When the fragmentation pathway [CBr<sub>3</sub>]⁺ → CBr<sub>2</sub> + [Br]⁺ (gas phase) is calculated with ωB97M-V//ωB97X-D3(BJ) (remark: not checked against measurements), the dissociation energy at 0 K is 6.16 eV. When a surface W atom (bonded to H and 10 W, and to N and C of the adsorbate; 0.2 Å above the adsorbate-free surface's top heavy atom; one of 2 alike) beside reacted Ti(NMe2)4 (split into C8H23N4Ti (on W) and H (on W)) on clean W(110) surface (at a coverage of 0.88/nm²) is calculated with r2SCAN on r2SCAN+rVV10 geometries (remark: other products may be lower), the Bader charge of W (ground state) is 0.45 e and the Bader charge of W (with the core hole, counting its charge) is -0.12 e. When transition state 2 of the aqueous-phase Ga(OH)<sub>2</sub>(H<sub>2</sub>O)-SbH<sub>2</sub> + HCl reaction (Ga–Sb scission, cluster model of GaSb) (3 further explicit waters, etchant at 1 mol/L, its parts already together, a path on which the metal first binds the new group; at this point: 2 H transfers) is calculated with B3LYP-D4/C-PCM, the Ga-Sb distance (bond to the leaving group) is 2.638 Å and the magnitude of the imaginary frequency is 792 cm-1. When the reaction C2H2* → CHC* + H* on Hf/N-terminated HfN(100) is calculated with harmonic transition-state theory on optB88-vdW//rev-vdW-DF2 (remark: the same calculation in rev-vdW-DF2 missed its lab check on barriers; the program warned about an electronic state), the log10 of the forward rate constant in s⁻¹ (200 °C) is 4.1, the log10 of the forward rate constant in s⁻¹ (300 °C) is 5.7, the log10 of the forward rate constant in s⁻¹ (400 °C) is 6.8 and the log10 of the backward rate constant in s⁻¹ (300 °C, per site at unit coverages) is 4.3. When N<sub>i</sub> in ordered Hf<sub>0.5</sub>Zr<sub>0.5</sub>O<sub>2</sub> (space group Pc) (polar orthorhombic phase, Hf and Zr in alternate (001) planes, charge -2, spin 1/2, about C1 symmetry, nucleus: Hf with 7 O at 2.06 to 2.35 Å and 1 N at 2.46 Å, 2.46 Å from the atom with the most spin) is calculated with PBEsol on HSE06 geometries (remark: this charge is never the stable one), the net spin on the atom (in its Voronoi cell) is 0.036 electrons. When a free-standing (011) film of 8 cation layers cut from polar orthorhombic (Pca21) HfO2 (polar axis c, with 1 × (NH2⁻ added on the positive face and H⁺ added on the negative face) per 37 Å² cell) is calculated with r2SCAN on r2SCAN+rVV10 geometries (remark: not checked against measurements), the surface energy (mean of both faces, relative to the crystal and free NH3 at 0 K) is 1.38 J/m2, the energy relative to the bulk monoclinic (P21/c) phase and free NH3 at 0 K is 462.7 meV per cation and the energy of the crystal that it was cut from relative to the bulk monoclinic (P21/c) phase is 61.7 meV per cation. We ran LAK on r2SCAN geometries on a Ga atom (bonded to 4 O at 1.80 to 1.91 Å) (the lower in coupling of 2 such) in melt-quenched amorphous InGaZnO<sub>4</sub> (quench rate 270 K/ps) (quenched sample no. 1, free of defects) (remark: such values missed their lab check; a learned potential made the glass; the sign means little, as η is near 1) and found that its quadrupole coupling C_Q of ⁷¹Ga is -17.6 MHz. We ran PBE0-D3(BJ)/SMD//B3LYP-D4 on Si-O bond breaking by H<sub>2</sub>O<sub>2</sub>(aq), without O-O scission, in SiO<sub>2</sub> modeled as a Si(OSiH<sub>3</sub>)<sub>2</sub>(OH)-OSiH<sub>3</sub> cluster (associative pathway, 3 additional explicit waters, etchant concentration 1 mol/L) (remark: this method missed its lab check) and found that its Gibbs energy barrier at 25 °C (largest rise from the reactants or any minimum reached first) is 91.5 kJ/mol and its log10 of the Eyring rate per bond in s⁻¹ (25 °C, 1 mol/L of etchant) is -3.2. When the gas-phase dissociative electron attachment e⁻ + CuH(hfac) → Cu(hfac) + H⁻ (hfac: hexafluoroacetylacetonato) is calculated with r2SCAN-D4//ωB97X-D3(BJ) (remark: not checked against measurements), the thermochemical threshold energy at 0 K is 1.43 eV. We ran ωB97M-V/SMD//B3LYP-D4 with no outer waters on the [Ce(C<sub>6</sub>H<sub>5</sub>O<sub>7</sub>)(H<sub>2</sub>O)<sub>6</sub>] species in an aqueous medium (capped square antiprismatic, doublet, ligand bound by 1 alcohol OH and 2 carboxyl O, protonated at coordinated alcohol O; ligand, in any protonation state: citrate) and found that its HOMO energy is -8.699 eV, its LUMO energy (may be a diffuse state) is 0.397 eV, its continuum solvation energy is -455.9 kJ/mol and its dipole moment is 34.54 D. We ran PBEsol (partly with r2SCAN force constants) + T-matrix and Boltzmann transport on Cl on C's site in C (space group Fd-3m) (charge +1, no free-carrier scattering, 1e20 defects/cm³) (remark: the same calculation in r2SCAN missed its lab check on dopants that give free carriers; from a small supercell, whose images affect the defect strongly; the force constants are rough) and found that its lattice thermal conductivity at 200 K is 822 W/(m K), its lattice thermal conductivity at 400 K is 394 W/(m K) and its lattice thermal conductivity at 600 K is 347 W/(m K). We ran HSE06 ΔSCF on an N atom (bonded to 2 Si at 1.74 to 1.76 Å and 1 Ga at 1.90 Å; 3.0 Å from the defect's centre; 1.1 Å into the amorphous Si3N4 from the interface at the Ga face (0001) of GaN) at an N vacancy (charge +1; 1.4 Å into the GaN from the interface at the Ga face (0001) of GaN) in a stack of Si<sub>3</sub>N<sub>4</sub> on the polar planes of GaN (remark: atoms' shifts narrowly missed their lab check; one small model of the interface; includes this model's interface dipole) and found that its core-level N 1s binding-energy shift (relative to the mean line inside the GaN without the defect) is 0.29 eV. When Cl-doped amorphous In-Zn-O (one Cl_O, In:Zn = 2:1) is calculated with DD-PBE0 (remark: a learned potential made the glass; not checked against measurements; the sites that gave a value needn't be typical), the standard deviation over sites of the reaction energy of filling the O vacancy (from ½Cl2, charge 0 when empty and +1 when filled, Fermi level at the conduction band minimum) is 0.31 eV. We ran r2SCAN-D4//ωB97X-D3(BJ) on the reactant complex of the gas-phase protolysis NiCp2 + HCOOH → Ni(HCOO)Cp + CpH (2S+1 = 3) (remark: not checked against measurements) and found that its enthalpy at 298 K relative to the separated reactants is -19.5 kJ/mol. When an H atom (of a hydroxyl; nearest O at 0.969 and 2.38 Å; its O has Zn at 1.99 Å (which has 4 O), Zn at 2.19 Å (5 O), In at 2.28 Å (6 O)) at interstitial H (charge -1; as a hydroxyl; nearest metals Zn at 2.4 Å, Zn at 2.5 Å, In at 2.7 Å, Zn at 2.8 Å and Zn at 3.3 Å) in amorphous oxide with a metal composition of In:Ga:Zn = 1:1:2 is calculated with r2SCAN (remark: such values missed their lab check, which had only other elements; a learned potential made the glass; metals trap two of the electrons, and in HSE06 such forms are almost never as stable as charge +1; includes a lasting rearrangement of the glass), the quadrupole coupling C_Q of ²H is 0.292 MHz and the field-gradient asymmetry η is 0.05. When the reaction SiH2Cl2(g) → SiH2Cl* + Cl* (dissociative adsorption) at two neighbouring rebonded atoms at a step's foot (bare Ge and bare Ge) on stepped silicon (001)-(2×1) surface, rebonded SB edge structure, all other surface sites capped by H (4.73 nm² slab cell) is calculated with r2SCAN+rVV10 (remark: this method missed its lab check on barriers), the activation barrier (from the adsorbed state) is 0.16 eV, the transition-state energy (relative to the separated reactants) is -0.26 eV and the reverse barrier is 1.61 eV.